Computed values

Q: What does band alignment in G0W0 (on r2SCAN's bands) give for the (11-20) surface of WTaAgO6 (R3, No. 146) (remark: a learned potential puts a cut that couldn't be used 0.31 J/m² lower)?
A: The E_vac − E_VBM at the G0W0 level is 8.75 eV and the one-shot GW electron affinity at the most stable facet is 5.45 eV.